Within HSE06 ΔSCF on r2SCAN geometries, a Zn atom (with a share of the trapped electrons; neighbours O at 1.96, 2.07 and 2.16 Å; nearest metal Ga at 2.42 Å; 1.78 Å from the defect) at an O vacancy with one H 2.2 Å away (charge -1; as H on metal; the missing O was bonded to 1 In, 1 Ga and 2 Zn; the metals nearest to the vacant site are Ga at 1.7 Å, Zn at 1.8 Å, Zn at 2.3 Å, In at 2.4 Å and Zn at 2.9 Å) in InGaZnO₄ (amorphous, quench rate = 3 K/ps) (remark: not checked against measurements; a learned potential made the glass; metals trap two of the electrons, and in HSE06 such forms are almost never as stable as charge +1; without the cell's charged background, about 0.2 eV higher per unit of positive charge) is found to have a zinc 2p core-level binding energy minus its mean value in the film without defects of -0.05 eV.